Computed values

Task: estimate the B2GP-PLYP-D3(BJ)//ωB97X-D3(BJ) result for the gas-phase dissociative ionization e⁻ + W(CO)5(thf) → W(CO)4(thf)⁺ + CO + 2 e⁻ (thf: tetrahydrofuran) (remark: not checked against measurements).
Answer: thermochemical threshold at 0 K 8.92 eV

Q: What does B2GP-PLYP-D3(BJ)//ωB97X-D3(BJ) give for the gas-phase dissociative ionization e⁻ + SbCl3(thf) → SbCl2(thf)⁺ + Cl + 2 e⁻ (thf: tetrahydrofuran) (remark: not checked against measurements)?
A: The thermochemical threshold at 0 K is 9.73 eV.